crystal & space group & system & theory & remark & result \\
\hline
rock-salt AgCl & Fm-3m & Mn substituting for Ag, 1 in 16 & DFT-PBEsol & doubtful: the moment doesn't fit the electron count, so bands are partly filled on this k-mesh & total spin moment per cell 4.963 μ_B; max. atomic spin moment m$_{s}$ 4.279 μ_B \\
delafossite CuInO$_{2}$ & R$\bar{3}$m, rhombohedral & $\mathrm{V_{In}}^{0}$ defect, 28-site supercell & DFT-PBE & - & total spin moment per cell 3 μ_B; max. atomic spin moment m$_{s}$ 0.245 μ_B \\
rhombohedral BiFeO$_{3}$ & - & $\mathrm{V_{Bi}}^{0}$ defect, 40-site supercell & DFT-r2SCAN & - & total spin moment per cell 1 μ_B; max. atomic spin moment m$_{s}$ 3.734 μ_B \\
rhombohedral B$_{6}$P & R$\bar{3}$m, rhombohedral & $\mathrm{S_{P}}$ defect, 1 out of 4 & DFT-r2SCAN & - & total spin moment per cell 0.998 μ_B; max. atomic spin moment m$_{s}$ 0.351 μ_B \\
hexagonal MoWSe$_{4}$ & P$\bar{6}$m2, hexagonal & $\mathrm{H_{i}}^{0}$ defect, 24-site supercell & vdW-DF & doubtful & total spin moment per cell 0.306 μ_B; max. atomic spin moment m$_{s}$ 0.065 μ_B \\
2H-CuGaO$_{2}$ & P6$_{3}$/mmc, hexagonal & $\mathrm{Cu_{Ga}}^{0}$ defect, 32-site supercell & PBEsol+D3 & doubtful: the moment doesn't fit the electron count, so bands are partly filled on this k-mesh & total spin moment per cell 1.664 μ_B; max. atomic spin moment m$_{s}$ 0.716 μ_B \\
trigonal CdZnSSe & P3m1, trigonal & $\mathrm{Cd_{S}}^{0}$ defect, 36-site supercell & PBE+D3(BJ) & doubtful & total spin moment per cell 0.157 μ_B; max. atomic spin moment m$_{s}$ 0.028 μ_B \\
trigonal Mg$_{2}$Br$_{3}$I & P3m1, trigonal & $\mathrm{Au_{Mg}}$ defect (next to 6 Br), 1 out of 8 & PBE+D3(BJ) & doubtful: the moment doesn't fit the electron count, so bands are partly filled on this k-mesh & total spin moment per cell 0.786 μ_B; max. atomic spin moment m$_{s}$ 0.311 μ_B \\
rhombohedral B$_{2}$CSe & R3m, rhombohedral & $\mathrm{V_{B}}^{0}$ defect (3-fold site), 28-site supercell & DFT-PBE & doubtful: the moment doesn't fit the electron count, so bands are partly filled on this k-mesh & total spin moment per cell 0.778 μ_B; max. atomic spin moment m$_{s}$ 0.066 μ_B \\
orthorhombic CaSO$_{4}$ & Pmn2$_{1}$, orthorhombic & $\mathrm{V_{S}}^{0}$ defect, 24-site supercell & r2SCAN+D3(BJ)-ATM & - & total spin moment per cell 6 μ_B; max. atomic spin moment m$_{s}$ 1.653 μ_B \\
chalcopyrite AgAlS$_{2}$ & - & $\mathrm{Cd_{Al}}$ defect, 1 out of 8 & MS2 & - & total spin moment per cell 0.902 μ_B; max. atomic spin moment m$_{s}$ 0.052 μ_B \\
ferroelectric NaNO$_{2}$ & - & $\mathrm{Se_{N}}$ defect, 1 out of 8 & DFT-PBEsol & - & total spin moment per cell 1 μ_B \\
trigonal GeBiSb$_{3}$Te$_{7}$ & P3m1, trigonal & $\mathrm{Sb_{i}}^{0}$ defect, 36-site supercell & DFT (LDA) & doubtful & total spin moment per cell 0.001 μ_B; max. atomic spin moment m$_{s}$ 0.000 μ_B \\
rhombohedral Al$_{5}$P$_{3}$As$_{2}$ & R3m, rhombohedral & $\mathrm{Ti_{Al}}$ defect (site 1 of 5), 1 out of 15 & DFT-PBE & - & total spin moment per cell 1 μ_B; max. atomic spin moment m$_{s}$ 1.002 μ_B \\
monoclinic KCrP$_{2}$S$_{7}$ & C2, monoclinic & $\mathrm{S_{i}}^{0}$ defect, 33-site supercell & HSE03 & - & total spin moment per cell 9 μ_B; max. atomic spin moment m$_{s}$ 2.801 μ_B \\
rhombohedral CsLaNF & R3m, rhombohedral & $\mathrm{C_{N}}$ defect, 1 out of 7 & DFT-PBE & - & total spin moment per cell 1 μ_B; max. atomic spin moment m$_{s}$ 0.566 μ_B \\
perovskite KNiF$_{3}$ & - & $\mathrm{V_{Ni}}^{0}$ defect, 40-site supercell & r2SCAN+rVV10 & - & total spin moment per cell 0.000 μ_B; max. atomic spin moment m$_{s}$ 1.684 μ_B \\
W3MoO12 & P4mm & N substituting for O (site 5 of 6), 8.33% N & DFT-PBE & - & total spin moment per cell 0.977 μ_B; max. atomic spin moment m$_{s}$ 0.463 μ_B \\
rhombohedral In$_{7}$PAs$_{6}$ & R3, rhombohedral & $\mathrm{Pb_{In}}$ defect (site 1 of 3), 1 out of 14 & DFT-PBEsol & doubtful & total spin moment per cell 0.236 μ_B; max. atomic spin moment m$_{s}$ 0.022 μ_B \\
monoclinic GeSi$_{2}$N$_{4}$ & Pm, monoclinic & $\mathrm{In_{Ge}}$ defect (site 1 of 2), 1 out of 4 & DFT-PBE & doubtful: the moment doesn't fit the electron count, so bands are partly filled on this k-mesh & total spin moment per cell 0.689 μ_B; max. atomic spin moment m$_{s}$ 0.172 μ_B \\
Li2TaNbO6 & R3 & neutral Li vacancy (site 2 of 2), 40-atom cell & DFT-PBEsol & - & total spin moment per cell 0.999 μ_B; max. atomic spin moment m$_{s}$ 0.082 μ_B \\
monoclinic In$_{2}$GeSiO$_{7}$ & Cm, monoclinic & $\mathrm{V_{In}}^{0}$ defect, 33-site supercell & revPBE & - & total spin moment per cell 3 μ_B; max. atomic spin moment m$_{s}$ 0.348 μ_B \\
monoclinic Sc$_{3}$InGaN$_{5}$ & Cm, monoclinic & $\mathrm{N_{i}}^{0}$ defect, 30-site supercell & DFT (LDA) & - & total spin moment per cell 1 μ_B; max. atomic spin moment m$_{s}$ 0.384 μ_B \\
trigonal ZnSiN$_{2}$ & P3m1, trigonal & $\mathrm{Cu_{Zn}}$ defect, 1 out of 9 & DFT-PBEsol & doubtful: the moment doesn't fit the electron count, so bands are partly filled on this k-mesh & total spin moment per cell 0.838 μ_B; max. atomic spin moment m$_{s}$ 0.262 μ_B \\
beta-Si3N4 & P63/m & C substituting for N (site 2 of 2), 12.5% C & DFT-r2SCAN & - & total spin moment per cell 1 μ_B; max. atomic spin moment m$_{s}$ 0.400 μ_B \\
tetragonal AlP & I$\bar{4}$m2, tetragonal & $\mathrm{Pb_{Al}}$ defect, 6.25% Pb-doped, under -0.8% (001) epitaxial strain & PBEsol+D3(BJ) & - & total spin moment per cell 0.921 μ_B; max. atomic spin moment m$_{s}$ 0.096 μ_B \\
InGa3Al2N6 & P3m1 & Ge substituting for N (next to 3 Ga and 1 In), 1 in 18 & PBE+D3(BJ) & doubtful & total spin moment per cell 0.115 μ_B; max. atomic spin moment m$_{s}$ 0.054 μ_B \\
InGaAl2N4 & P-42m & neutral Ga vacancy, 32-atom cell & DFT-PBEsol & - & total spin moment per cell 3 μ_B; max. atomic spin moment m$_{s}$ 0.420 μ_B \\
hexagonal Ga$_{2}$TeSe & P6$_{3}$mc, hexagonal & $\mathrm{As_{Se}}$ defect, 1 out of 8 & PBEsol+D3(BJ) & doubtful & total spin moment per cell 0.008 μ_B; max. atomic spin moment m$_{s}$ 0.000 μ_B \\
trigonal W$_{4}$S$_{7}$Te & P3m1, trigonal & $\mathrm{Ta_{W}}$ defect (site 4 of 4), 1 out of 12 & r2SCAN+rVV10 & doubtful & total spin moment per cell 0.127 μ_B; max. atomic spin moment m$_{s}$ 0.030 μ_B \\
orthorhombic CaAgPO$_{4}$ & Cmcm, orthorhombic & $\mathrm{Hg_{Ag}}$ defect, 1 out of 4 & BLYP & doubtful & total spin moment per cell 0.132 μ_B; max. atomic spin moment m$_{s}$ 0.061 μ_B \\
monoclinic BaS$_{2}$ & C2/c, monoclinic & $\mathrm{V_{Ba}}^{0}$ defect, 24-site supercell & DFT-r2SCAN & - & total spin moment per cell 2 μ_B; max. atomic spin moment m$_{s}$ 0.108 μ_B \\